Nb4C2PBr2 [R3m] was studied in r²SCAN+rVV10, from the Fermi surface, where its mean plasma frequency equals 3.78 eV.